First-principles data

Formula & Symmetry & Theory & Result \\
\hline
orthorhombic F11Hf2La & Ibam & DFT (r2SCAN) & rms atomic displacement of lanthanum per Cartesian direction at 298 K 0.071 Å; rms atomic displacement of hafnium per Cartesian direction at 298 K 0.069 Å; rms atomic displacement of fluorine per Cartesian direction at 298 K 0.140 Å \\
face-centered cubic iridium & - & DFT (r2SCAN) & rms atomic displacement of iridium per Cartesian direction at 298 K 0.047 Å \\
Ca5Cr3O12Cl & P63 & r2SCAN+U & rms atomic displacement of calcium per Cartesian direction at 298 K 0.103 Å; rms atomic displacement of chromium per Cartesian direction at 298 K 0.087 Å; rms atomic displacement of chlorine per Cartesian direction at 298 K 0.139 Å; rms atomic displacement of oxygen per Cartesian direction at 298 K 0.114 Å \\
TlMoO2(PO4) & Fddd & DFT (r2SCAN) & rms atomic displacement of thallium per Cartesian direction at 298 K 0.175 Å; rms atomic displacement of molybdenum per Cartesian direction at 298 K 0.090 Å; rms atomic displacement of phosphorus per Cartesian direction at 298 K 0.083 Å; rms atomic displacement of oxygen per Cartesian direction at 298 K 0.126 Å \\
orthorhombic CsSe3TmZn & Cmcm & r2SCAN+rVV10 & rms atomic displacement of cesium per Cartesian direction at 298 K 0.145 Å; rms atomic displacement of thulium per Cartesian direction at 298 K 0.098 Å; rms atomic displacement of zinc per Cartesian direction at 298 K 0.114 Å; rms atomic displacement of selenium per Cartesian direction at 298 K 0.101 Å \\
monoclinic F4OV2 & C2/c & r2SCAN+U & rms atomic displacement of vanadium per Cartesian direction at 298 K 0.073 Å; rms atomic displacement of oxygen per Cartesian direction at 298 K 0.091 Å; rms atomic displacement of fluorine per Cartesian direction at 298 K 0.098 Å \\
orthorhombic Br3CuRb2 & Pnma & r2SCAN+rVV10 & rms atomic displacement of rubidium per Cartesian direction at 298 K 0.158 Å; rms atomic displacement of copper per Cartesian direction at 298 K 0.176 Å; rms atomic displacement of bromine per Cartesian direction at 298 K 0.150 Å \\
Sr5CaO6 & C2/m & DFT (r2SCAN) & rms atomic displacement of strontium per Cartesian direction at 298 K 0.076 Å; rms atomic displacement of calcium per Cartesian direction at 298 K 0.082 Å; rms atomic displacement of oxygen per Cartesian direction at 298 K 0.087 Å \\
Cs4KLiGa2F12 & R-3m & DFT (r2SCAN) & rms atomic displacement of cesium per Cartesian direction at 298 K 0.138 Å; rms atomic displacement of potassium per Cartesian direction at 298 K 0.112 Å; rms atomic displacement of lithium per Cartesian direction at 298 K 0.143 Å; rms atomic displacement of gallium per Cartesian direction at 298 K 0.100 Å; rms atomic displacement of fluorine per Cartesian direction at 298 K 0.142 Å \\
Cs2HPO4·2H2O & P21/c & DFT (r2SCAN) & rms atomic displacement of cesium per Cartesian direction at 298 K 0.161 Å; rms atomic displacement of hydrogen per Cartesian direction at 298 K 0.191 Å; rms atomic displacement of phosphorus per Cartesian direction at 298 K 0.128 Å; rms atomic displacement of oxygen per Cartesian direction at 298 K 0.167 Å \\
tetragonal Be2CaN2 & I4/mcm & DFT (r2SCAN) & rms atomic displacement of calcium per Cartesian direction at 298 K 0.082 Å; rms atomic displacement of beryllium per Cartesian direction at 298 K 0.076 Å; rms atomic displacement of nitrogen per Cartesian direction at 298 K 0.082 Å \\
gallium(III) antimonide-I & - & r2SCAN+rVV10 & rms atomic displacement of gallium per Cartesian direction at 298 K 0.107 Å; rms atomic displacement of antimony per Cartesian direction at 298 K 0.099 Å \\
CaNbF7 & P21/m & DFT (r2SCAN) & rms atomic displacement of calcium per Cartesian direction at 298 K 0.108 Å; rms atomic displacement of niobium per Cartesian direction at 298 K 0.085 Å; rms atomic displacement of fluorine per Cartesian direction at 298 K 0.125 Å \\
trigonal Ba3MgO9Pt2 & P-3m1 & DFT (r2SCAN) & rms atomic displacement of barium per Cartesian direction at 298 K 0.074 Å; rms atomic displacement of magnesium per Cartesian direction at 298 K 0.075 Å; rms atomic displacement of platinum per Cartesian direction at 298 K 0.051 Å; rms atomic displacement of oxygen per Cartesian direction at 298 K 0.102 Å \\
cubic AsRhTi & F-43m & DFT (r2SCAN) & rms atomic displacement of titanium per Cartesian direction at 298 K 0.066 Å; rms atomic displacement of rhodium per Cartesian direction at 298 K 0.066 Å; rms atomic displacement of arsenic per Cartesian direction at 298 K 0.067 Å \\
orthorhombic BiSbTe & Pnma & r2SCAN+rVV10 & rms atomic displacement of bismuth per Cartesian direction at 298 K 0.127 Å; rms atomic displacement of antimony per Cartesian direction at 298 K 0.124 Å; rms atomic displacement of tellurium per Cartesian direction at 298 K 0.119 Å \\
orthorhombic Ba2BiF8 & Imm2 & DFT (r2SCAN) & rms atomic displacement of barium per Cartesian direction at 298 K 0.101 Å; rms atomic displacement of bismuth per Cartesian direction at 298 K 0.120 Å; rms atomic displacement of fluorine per Cartesian direction at 298 K 0.141 Å \\
monoclinic B4O8U & C2/c & r2SCAN+U & rms atomic displacement of uranium per Cartesian direction at 298 K 0.058 Å; rms atomic displacement of boron per Cartesian direction at 298 K 0.059 Å; rms atomic displacement of oxygen per Cartesian direction at 298 K 0.065 Å \\
SrMgCr(PO4)2 & P-1 & r2SCAN+U & rms atomic displacement of strontium per Cartesian direction at 298 K 0.090 Å; rms atomic displacement of magnesium per Cartesian direction at 298 K 0.092 Å; rms atomic displacement of chromium per Cartesian direction at 298 K 0.076 Å; rms atomic displacement of phosphorus per Cartesian direction at 298 K 0.069 Å; rms atomic displacement of oxygen per Cartesian direction at 298 K 0.092 Å \\
tetragonal In8IrLa2 & P4/mmm & DFT (r2SCAN) & rms atomic displacement of lanthanum per Cartesian direction at 298 K 0.078 Å; rms atomic displacement of iridium per Cartesian direction at 298 K 0.079 Å; rms atomic displacement of indium per Cartesian direction at 298 K 0.105 Å \\
orthorhombic B4DyMo & Pbam & DFT (r2SCAN) & rms atomic displacement of dysprosium per Cartesian direction at 298 K 0.052 Å; rms atomic displacement of molybdenum per Cartesian direction at 298 K 0.043 Å; rms atomic displacement of boron per Cartesian direction at 298 K 0.060 Å \\
orthorhombic Pt3Ta & Pmmn & DFT (r2SCAN) & rms atomic displacement of tantalum per Cartesian direction at 298 K 0.059 Å; rms atomic displacement of platinum per Cartesian direction at 298 K 0.062 Å \\
orthorhombic Br5Cs3Cu2 & Pnma & r2SCAN+rVV10 & rms atomic displacement of cesium per Cartesian direction at 298 K 0.180 Å; rms atomic displacement of copper per Cartesian direction at 298 K 0.203 Å; rms atomic displacement of bromine per Cartesian direction at 298 K 0.183 Å \\
Au2SeS & Cm & r2SCAN+rVV10 & rms atomic displacement of gold per Cartesian direction at 298 K 0.123 Å; rms atomic displacement of selenium per Cartesian direction at 298 K 0.117 Å; rms atomic displacement of sulfur per Cartesian direction at 298 K 0.118 Å \\